Calculated properties

gaseous OsBr3, name: osmium tribromide
functional: ωB97M-V//ωB97X-D3(BJ)
remark: not checked against measurements
first vertical ionization energy: 9.05 eV
IP_ad: 8.61 eV
EA (vertical): 2.81 eV
AEA: 3.24 eV
E(neutral) − E(anion) at the anion's equilibrium geometry: 3.82 eV

gaseous (CF3CO)2O, name: trifluoroacetic anhydride
functional: r2SCAN-D4//ωB97X-D3(BJ)
remark: this method's mean absolute error is over its lab check's limit
first vertical ionization energy: 11.10 eV
AEA: 1.43 eV

gaseous RuO2H2, name: dihydridodioxoruthenium
functional: PBE0-D3(BJ)//ωB97X-D3(BJ)
remark: not checked against measurements; the double hybrid and the other functionals disagree
first vertical ionization energy: 11.06 eV

gaseous BH(NMe3), name: hydrido(trimethylamine)boron
functional: CCSD(T)//ωB97X-D3(BJ)
remark: not checked against measurements; a ground state's spin is unsure
first vertical ionization energy: 6.18 eV
IP_ad: 5.73 eV

gaseous ZnEt(nBu), name: butyl(ethyl)zinc
functional: B2GP-PLYP-D3(BJ)//ωB97X-D3(BJ)
first vertical ionization energy: 8.49 eV

gaseous SbH2Br, name: bromodihydridoantimony
functional: CCSD(T)//ωB97X-D3(BJ)
remark: not checked against measurements
first vertical ionization energy: 9.68 eV
adiabatic ionisation potential (AIP) for forming the rearranged cation: 9.14 eV
EA (vertical): 0.22 eV
AEA: 1.09 eV
E(neutral) − E(anion) at the anion's equilibrium geometry: 1.94 eV

gaseous InBrI, name: bromoiodoindium
functional: PBE0-D3(BJ)//ωB97X-D3(BJ)
remark: not checked against measurements
first vertical ionization energy: 8.36 eV
IP_ad: 7.61 eV
AEA: 3.20 eV

gaseous In(NH2)2, name: diamidoindium
functional: B2GP-PLYP-D3(BJ)//ωB97X-D3(BJ)
remark: not checked against measurements
first vertical ionization energy: 7.62 eV
IP_ad: 6.66 eV
EA (vertical): 1.38 eV
AEA: 1.82 eV
E(neutral) − E(anion) at the anion's equilibrium geometry: 2.09 eV

gaseous NbO(OMe)3, name: trimethoxooxoniobium
functional: r2SCAN-D4//ωB97X-D3(BJ)
remark: not checked against measurements
first vertical ionization energy: 9.32 eV
IP_ad: 9.26 eV
AEA: 0.05 eV
E(neutral) − E(anion) at the anion's equilibrium geometry: 1.01 eV

gaseous AlF3(CO), name: carbonyltrifluoroaluminium
functional: PBE0-D3(BJ)//ωB97X-D3(BJ)
remark: not checked against measurements
first vertical ionization energy: 13.57 eV
EA (vertical): 0.34 eV
AEA: 1.48 eV
E(neutral) − E(anion) at the anion's equilibrium geometry: 2.70 eV

gaseous Si3H8, name: trisilane
functional: ωB97M-V//ωB97X-D3(BJ)
first vertical ionization energy: 9.98 eV
IP_ad: 9.12 eV

gaseous dioxane, name: 1,4-dioxane
functional: CCSD(T)//ωB97X-D3(BJ)
first vertical ionization energy: 9.43 eV
IP_ad: 9.04 eV

gaseous SiMe2I2, name: diiododimethylsilane
functional: ωB97M-V//ωB97X-D3(BJ)
remark: not checked against measurements
first vertical ionization energy: 9.19 eV
adiabatic ionisation potential (AIP) for forming the rearranged cation: 8.82 eV
AEA: 0.72 eV
E(neutral) − E(anion) at the anion's equilibrium geometry: 2.18 eV

gaseous IrH(CO), name: carbonylhydridoiridium
functional: ωB97M-V//ωB97X-D3(BJ)
remark: not checked against measurements
first vertical ionization energy: 8.19 eV
IP_ad: 8.08 eV
EA (vertical): 0.94 eV
E(neutral) − E(anion) at the anion's equilibrium geometry: 2.59 eV

gaseous AlI, name: aluminium monoiodide
functional: CCSD(T)//ωB97X-D3(BJ)
first vertical ionization energy: 8.75 eV
IP_ad: 8.73 eV

gaseous Sn(SiCl3)Cl3, name: trichloro(trichlorosilyl)tin
functional: PBE0-D3(BJ)//ωB97X-D3(BJ)
remark: not checked against measurements
first vertical ionization energy: 10.32 eV
IP_ad: 9.71 eV
EA (vertical): 0.99 eV
AEA: 2.38 eV
E(neutral) − E(anion) at the anion's equilibrium geometry: 3.60 eV

gaseous Co(OH)2, name: dihydroxocobalt
functional: ωB97M-V//ωB97X-D3(BJ)
remark: not checked against measurements
first vertical ionization energy: 9.87 eV
IP_ad: 9.49 eV
EA (vertical): 1.03 eV
AEA: 1.29 eV
E(neutral) − E(anion) at the anion's equilibrium geometry: 1.51 eV

gaseous TaBr2, name: tantalum dibromide
functional: CCSD(T)//ωB97X-D3(BJ)
remark: not checked against measurements; a ground state's spin is unsure
first vertical ionization energy: 7.88 eV
IP_ad: 7.66 eV
EA (vertical): 1.62 eV
AEA: 1.78 eV
E(neutral) − E(anion) at the anion's equilibrium geometry: 1.82 eV

gaseous AlMe2(OSiH3), name: dimethyl(siloxo)aluminium
functional: B2GP-PLYP-D3(BJ)//ωB97X-D3(BJ)
remark: not checked against measurements
first vertical ionization energy: 9.90 eV
IP_ad: 9.11 eV
AEA: 0.07 eV
E(neutral) − E(anion) at the anion's equilibrium geometry: 0.97 eV

gaseous InMe3(OH2), name: aquatrimethylindium
functional: B2GP-PLYP-D3(BJ)//ωB97X-D3(BJ)
remark: not checked against measurements
first vertical ionization energy: 8.58 eV
IP_ad: 7.43 eV
adiabatic electron affinity EA_ad (anion fragments into a weakly bound complex): 0.17 eV
VDE (anion optimizes to a loose complex of fragments): 1.35 eV

gaseous GaBr2, name: gallium dibromide
functional: r2SCAN-D4//ωB97X-D3(BJ)
remark: not checked against measurements
first vertical ionization energy: 8.96 eV
IP_ad: 7.94 eV
EA (vertical): 2.36 eV
AEA: 2.99 eV
E(neutral) − E(anion) at the anion's equilibrium geometry: 3.49 eV

gaseous ZrF2(NMe2)2, name: bis(dimethylamido)difluorozirconium
functional: B2GP-PLYP-D3(BJ)//ωB97X-D3(BJ)
remark: not checked against measurements
first vertical ionization energy: 8.39 eV
IP_ad: 7.63 eV

gaseous PtCl(CO)2, name: dicarbonylchloroplatinum
functional: PBE0-D3(BJ)//ωB97X-D3(BJ)
remark: not checked against measurements
first vertical ionization energy: 8.77 eV
IP_ad: 8.45 eV
EA (vertical): 2.24 eV
AEA: 3.06 eV
E(neutral) − E(anion) at the anion's equilibrium geometry: 3.83 eV

gaseous Hf(NCO)3, name: tris(isocyanato)hafnium
functional: B2GP-PLYP-D3(BJ)//ωB97X-D3(BJ)
remark: not checked against measurements
first vertical ionization energy: 7.57 eV
IP_ad: 7.17 eV
EA (vertical): 1.40 eV
AEA: 1.45 eV
E(neutral) − E(anion) at the anion's equilibrium geometry: 1.63 eV

gaseous WO(OH), name: hydroxooxotungsten
functional: ωB97M-V//ωB97X-D3(BJ)
remark: not checked against measurements
first vertical ionization energy: 8.76 eV
IP_ad: 8.08 eV
EA (vertical): 1.48 eV

gaseous VO(OiPr), name: isopropoxooxovanadium
functional: CCSD(T)//ωB97X-D3(BJ)
remark: not checked against measurements
first vertical ionization energy: 8.00 eV
IP_ad: 7.27 eV
EA (vertical): 1.18 eV
AEA: 1.37 eV
E(neutral) − E(anion) at the anion's equilibrium geometry: 1.43 eV

gaseous Te(iPr)2, name: diisopropyltellurium
functional: ωB97M-V//ωB97X-D3(BJ)
remark: not checked against measurements
first vertical ionization energy: 7.49 eV
IP_ad: 7.44 eV

gaseous Sc(SH)3, name: tris(sulfanyl)scandium
functional: r2SCAN-D4//ωB97X-D3(BJ)
remark: not checked against measurements
first vertical ionization energy: 9.28 eV
IP_ad: 8.78 eV
EA (vertical): 1.19 eV
AEA: 1.50 eV
E(neutral) − E(anion) at the anion's equilibrium geometry: 1.74 eV

gaseous SiH(NiPr2), name: (diisopropylamido)hydridosilicon
functional: B2GP-PLYP-D3(BJ)//ωB97X-D3(BJ)
remark: not checked against measurements
first vertical ionization energy: 8.07 eV
IP_ad: 7.58 eV

gaseous Mo(C2H4)(CO)3, name: tricarbonyl(ethylene)molybdenum
functional: B2GP-PLYP-D3(BJ)//ωB97X-D3(BJ)
remark: not checked against measurements
first vertical ionization energy: 7.98 eV
IP_ad: 7.74 eV
EA (vertical): 1.33 eV
AEA: 1.59 eV
E(neutral) − E(anion) at the anion's equilibrium geometry: 1.94 eV

gaseous PbH4, name: lead tetrahydride
functional: ωB97M-V//ωB97X-D3(BJ)
remark: not checked against measurements
first vertical ionization energy: 11.10 eV
adiabatic IE to a weakly bound cationic complex of fragments: 8.36 eV

gaseous Cu(NEt2), name: (diethylamido)copper
functional: ωB97M-V//ωB97X-D3(BJ)
remark: not checked against measurements
first vertical ionization energy: 6.78 eV
IP_ad: 6.53 eV
EA (vertical): 0.64 eV
AEA: 0.75 eV
E(neutral) − E(anion) at the anion's equilibrium geometry: 0.84 eV